Computed values

N12 predicts that chalcopyrite ZnSiP2 (-2.4% (110) biaxial strain, out-of-plane dimension fixed) has a hole effective mass (harmonic mean over directions) of 0.306 mₑ, a strain energy of 17.17 meV atom⁻¹ and an average in-plane stress (σxx + σyy)/2 (tensile > 0) of -6.314 GPa. As measured, unstrained ZnSiP2 (I-42d) has a hole mass of 0.4 m_e (300 K, Hall effect). r2SCAN meta-GGA predicts that CaSrS2O8 [R-3, #148] (+1.6% axial strain along [0001] at fixed cross-section) has a hole effective mass (harmonic mean over directions) of 2.776 mₑ, a strain energy of 0.296 meV atom⁻¹ and a uniaxial stress (tension positive) of 1.101 GPa. r2SCAN meta-GGA predicts that La2Sc3GaN6 [Pm] has a hole effective mass (harmonic mean over directions) of 0.728 mₑ. r2SCAN meta-GGA predicts that CdZn4S2Te3 [Cm] (remark: doubtful) has a hole effective mass (harmonic mean over directions) of 0.267 mₑ. DFT-LDA gives TlK2CsCl4 [P2/m, #10] (+0.5% isotropic strain within the (010) plane) a hole effective mass (harmonic mean over directions) of 1.388 mₑ, a strain energy of 0.056 meV atom⁻¹ and an average in-plane stress (σxx + σyy)/2 (tensile > 0) of 0.186 GPa. r2SCAN meta-GGA predicts that Hf2CaBaO6 [Fm-3m, #225] (using the BaSrHf2O6 cell parameters) (remark: doubtful) has a hole effective mass (harmonic mean over directions) of 1.312 mₑ. r2SCAN meta-GGA predicts that PbSnSTe [R3m] has a hole effective mass (harmonic mean over directions) of 0.087 mₑ. rVV10 gives C5H6N4O [P2_1, #4] (remark: doubtful: the cell isn't fully relaxed) a hole effective mass (harmonic mean over directions) of 7.468 mₑ.